Simulation summary

| compound | space group | case | method | remark | result |
|---|---|---|---|---|---|
| 4H-SiC(11-20) with all other surface sites terminated by H | - | reaction SiCl3CH3(g) → SiCl2CH3* + Cl* (dissociative adsorption; SiCl2CH3 goes to the C atom and Cl to the Si atom) at two bonded surface atoms (bare Si and bare C), 1.07 nm² cell | HSE06-D3(BJ)//r2SCAN+rVV10 | its k-points omit Γ, so the gap may be too wide | calculated initial band gap E_g of the thin slab with its surface states 2.69 eV; ε_HOMO of the starting slab relative to the vacuum level -5.43 eV; pre-reaction slab LUMO (vs. vacuum) -2.74 eV; calculated thin-slab band gap including surface states at the transition state 3.02 eV; calculated band gap of the thin slab with adsorbed products (surface states included) 4.38 eV |
| ZrB2 | P6/mmm | dissolved Cd, rich limits set by the pure elements or spontaneous vacancies, ignoring other compounds | optB86b-vdW on r2SCAN geometries | not checked against measurements; may not be converged with the cell's size; this route is in doubt | equilibrium interstitial diffusion activation energy Q in the Zr-rich limit, measured from its lowest-energy site 10.68 eV; equilibrium interstitial diffusion activation energy Q in the B-rich limit, measured from its lowest-energy site 12.96 eV |
| magnesium oxide (MgO) | #225 | pair made of an Al atom occupying a Mg lattice site and a Ti atom occupying a Mg lattice site (Al_Mg–Ti_Mg), charge 0, spin 3/2, about C2v symmetry, nucleus: Mg with 6 O at 2.09 to 2.33 Å, 2.95 Å from the atom with the most spin, mean of 2 alike | PBEsol on HSE06 geometries | not a gapped ground state in this method | ²⁵Mg quadrupolar coupling constant C_Q 5.93 MHz; atomic spin population (Voronoi partitioning) 0.035 electrons |
| loss of one Cl atom from adsorbed Ti(CH3)Cl3 to the surface, forming Ti(CH3)Cl2* and Cl*, on Al-terminated Al3Ti(110) | - | - | rev-vdW-DF2 | this method puts whole depositions too far uphill | energy change of the surface reaction, each species adsorbed on its own 0.40 eV |
| a-Al2O3 on a-SiO2 | - | Si atom (bonded to 3 O at 1.60 to 1.62 Å and 1 Si at 2.37 Å; 1.3 Å from the defect's centre; 4.1 Å into the amorphous SiO2 from the interface) at an O vacancy (charge 0; 3.1 Å into the amorphous SiO2 from the interface) in a stack | HSE06 ΔSCF | atoms' shifts narrowly missed their lab check; one small model of the interface; the frozen core made Si's shifts 12% too large in test molecules | Si 2p chemical shift relative to the same atom in the absence of the defect -0.57 eV |
| I-covered Ru(0001) at a coverage of 1.3 I atoms/nm², starting from the clean surface | - | reaction I(g) → I(surface), 0.76 nm² cell | r2SCAN+rVV10 | this method missed its lab check | mean energy change of the reaction on going from zero to this coverage -3.80 eV |
| Si28B24N54C8H10 model of amorphous SiBCN with 8 at.% hydrogen | - | one Xe atom | r2SCAN+rVV10 | not checked against measurements; the glass is a bond-switching model; in some cells counted from a lower form of the glass | dissolution energy at the most favourable site (referenced to the free gas, negative for binding, 5-cell median) -0.23 eV; solution energy E_sol including ZPE at the lowest-energy site (vs. the free gas, negative = bound, median of 5 cells) -0.22 eV |
| amorphous Ga-Zn oxide (Ga:Zn = 1:2) | - | Zn atom (bonded to 4 O at 1.91 to 2.11 Å) (the higher in coupling of 2 such), defect-free, quenched sample 5 | r2SCAN with semicore states | such values missed their lab check; a learned potential made the glass | electric quadrupole interaction constant C_Q(⁶⁷Zn) 19.9 MHz |
| monoclinic arsenic triselenide | #14 | Te atom occupying a Se lattice site (Te_Se), on the 4e site with 2 As neighbours at a mean 2.45 Å, with the pure elements as reservoirs | r2SCAN+rVV10 with HSE06 band edges | not checked against measurements | defect formation energy at mid-gap 0.25 eV; defect charge state q (E_F at midgap) 0.00 e |
| vacant O site in amorphous In–Sn oxide (In:Sn = 5:1) | - | mean over sites | DFT-r2SCAN | a learned potential made the glass; not checked against measurements | lowest single-hop vacancy migration barrier, charge +2 0.67 eV |
| intermediate of the gas-phase ligand exchange Co(acac)2 + SiH2I2 → Co(acac)I + SiH2IOC(CH3)(CHC(CH3)(O)) | - | quartet, with both the old and the new bonds; acac: acetylacetonate | ωB97X-D3(BJ) | - | scissile Co–O bond distance 1.99 Å; Co-O Mayer bond order (bond broken by the reaction) 0.63; scissile Si–I bond distance 2.49 Å; Si-I Mayer bond order (bond broken by the reaction) 0.94; Co-I bond distance (bond that forms during the reaction) 2.68 Å; Mayer bond index of the Co-I bond that the reaction creates 0.50 |
| a shorted capacitor of wurtzite Al0.86B0.14N (0001) between Ta(111) electrodes | - | 8 cation planes thick, ordered alloy with zigzag chains of the rarer cation, bcc Ta strained to fit the film, single domain | PBEsol on r2SCAN+rVV10 geometries | the same calculation in HSE06 missed its lab check; an electrode reconstructed; an interface reacted | electron Schottky barrier height with polarization pointing away from the interface 1.92 eV; n-type SBH (polarization into the interface) 1.57 eV; hole Schottky barrier height with polarization pointing away from the interface 2.48 eV; Schottky barrier for holes Φ_Bp (P toward the contact) 2.83 eV |
| hydroxylated hexagonal La2O3(0001), with 10.0 OH per nm² | - | Cl atom (bonded to Hf; accepting an H bond from O) of intact adsorbed HfCl4, coverage 0.83 per nm² | r2SCAN ΔSCF on r2SCAN+rVV10 geometries | its lab check passed, but had no case like this; one of several forms of this termination; the surface is metastable, as it has a lower form; a bond of the surface opens; a little less sure, as it converged slowly | Cl 2p3/2 binding energy (referenced to the vacuum level of the adsorbate-free surface, calibrated to one measured line) 202.28 eV |
| wurtzite GaN | - | technetium replacing gallium, charge +1, spin 1/2, about Cs symmetry, nucleus: N with 1 Tc at 1.92 Å and 3 Ga at 1.98 to 2.01 Å, 1.92 Å from the atom with the most spin | DFT-HSE06 | - | a_iso(¹⁴N) -1.91 MHz; ¹⁴N dipolar HFCC A_dip (A∥ = A_iso + 2A_dip) 2.54 MHz; ¹⁴N quadrupole coupling constant e²qQ/h 0.10 MHz; atomic spin population (Voronoi partitioning) 0.041 electrons; PAW-sphere p spin population of the atom 0.015 electrons |
| beta-Ga2O3 | C2/m | Al on Ga's site next to a vacancy of O, on the Ga site with 6 O neighbours at a mean 2.00 Å and the O site with 4 Ga neighbours at a mean 2.01 Å, net spin 0 μB at charge +2 and 1 μB at charge +1, in a metastable form at charge +1 | HISS | one charge is never the lowest (negative U); it has rearranged away from the named sites; the pair isn't bound at some charges; from an extrapolated curve; such barriers missed their lab check, and real ones can be far lower | classical thermal barrier for electron capture from the 1D configuration-coordinate model, starting charge state +2 0.03 eV; Marcus activation energy for electron capture by the defect in charge state +2 0.05 eV |
| N on Si's site near the interface of SiO2 on Si0.75Ge0.25(001) strained to Si | - | 8.1 Å into the Si0.75Ge0.25 from interface 1 | DFT-r2SCAN | one site in one model; shallow levels aren't counted | thermodynamically stable charge state for E_F at the Si0.75Ge0.25 valence band maximum 0.00 e; stable charge state at the CBM of Si0.75Ge0.25 -1 e |